Simulation summary

formula, symmetry, method, result
TiGe2F8, C2/m, r2SCAN+U+rVV10, Ti 3d orbital occupancy per atom 1.7; mean energy of the filled titanium 3d states measured from the valence band edge -5.00 eV; Ge 4s orbital occupancy per atom 1.7; mean energy of the filled germanium 4s states measured from the valence band edge -3.60 eV; Ge 4p orbital occupancy per atom 0.9; mean energy of the filled germanium 4p states measured from the valence band edge -3.71 eV
Tl2CeP2S7, P21/c, r2SCAN+rVV10, P 3p orbital occupancy per atom 2.8; S 3p orbital occupancy per atom 4.5; mean energy of the filled sulfur 3p states measured from the valence band edge -3.33 eV
LaCoNiSi2, I-4m2, r2SCAN, Ni 3d orbital occupancy per atom 8.8; occupied Ni 3d band center relative to the Fermi level -2.33 eV; Si 3p orbital occupancy per atom 3.0; occupied Si 3p band center relative to the Fermi level -3.21 eV
Y3Mg2Ag, P4/mmm, r2SCAN, Y 4d orbital occupancy per atom 2.3; occupied Y 4d band center relative to the Fermi level -1.31 eV; Ag 4d orbital occupancy per atom 9.7; occupied Ag 4d band center relative to the Fermi level -5.19 eV
C18H15Br2NO2, Pc, r2SCAN+rVV10, N 2p orbital occupancy per atom 3.7; mean energy of the filled nitrogen 2p states measured from the valence band edge -6.15 eV; Br 4p orbital occupancy per atom 5.0; mean energy of the filled bromine 4p states measured from the valence band edge -2.93 eV
Ba6MgAu2, Immm, r2SCAN, Ba 5p orbital occupancy per atom 6.0; occupied Ba 5p band center relative to the Fermi level -14.51 eV; Au 5d orbital occupancy per atom 9.8; occupied Au 5d band center relative to the Fermi level -4.59 eV
Li2IrF6, P42/mnm, r2SCAN, Ir 5d orbital occupancy per atom 6.4; mean energy of the filled iridium 5d states measured from the valence band edge -3.38 eV; F 2p orbital occupancy per atom 5.6; mean energy of the filled fluorine 2p states measured from the valence band edge -4.71 eV
Ni5Pt4Au, P4/mmm, r2SCAN, Ni 3d orbital occupancy per atom 8.7; occupied Ni 3d band center relative to the Fermi level -1.94 eV; Pt 5d orbital occupancy per atom 9.0; occupied Pt 5d band center relative to the Fermi level -3.72 eV; Au 5d orbital occupancy per atom 9.7; occupied Au 5d band center relative to the Fermi level -4.92 eV
BiZnCoO5, P21/c, r2SCAN+U, Co 3d orbital occupancy per atom 6.8; mean energy of the filled cobalt 3d states measured from the valence band edge -4.43 eV; O 2p orbital occupancy per atom 5.1; mean energy of the filled oxygen 2p states measured from the valence band edge -2.58 eV
C13H12Br2N2Zn, P-1, r2SCAN+rVV10, C 2p orbital occupancy per atom 2.8; mean energy of the filled carbon 2p states measured from the valence band edge -4.98 eV; Br 4p orbital occupancy per atom 5.7; mean energy of the filled bromine 4p states measured from the valence band edge -1.37 eV
La3Pd2Ge3, Cmcm, r2SCAN, La 5d orbital occupancy per atom 2.0; occupied La 5d band center relative to the Fermi level -2.22 eV; La 4f orbital occupancy per atom 0.2; occupied La 4f band center relative to the Fermi level -1.53 eV; Pd 4d orbital occupancy per atom 9.2; occupied Pd 4d band center relative to the Fermi level -3.28 eV
C2H14CuF8N2O4V2, P-1, r2SCAN+U+rVV10, F 2p orbital occupancy per atom 5.6; mean energy of the filled fluorine 2p states measured from the valence band edge -4.63 eV